polar orthorhombic (Pca21) ZrO2 with Sr on 3.12% of the cation sites and compensating vacancies on 1.56% of the O sites, clamped to the polar phase's (001) plane at -2% biaxial strain, in its own lowest orientation, one quasi-random Zr31SrO63 cell / r2SCAN+rVV10 / ECN(Sr) 6.2 / mean bond length of strontium atoms 2.443 Å / ECN(Zr) 6.6 / mean bond length of zirconium atoms 2.141 Å / ECN(O) 3.3 / mean bond length of oxygen atoms 2.142 Å